Calculated properties

Calculations on a film of MgTiO3(10-14) (R-3) on LiAlGe(110) (F-43m) with r2SCAN+rVV10 with HSE06 band edges yield a valence band offset of the film with respect to the substrate of -4.69 eV and a conduction band offset of the film with respect to the substrate of 0.247 eV.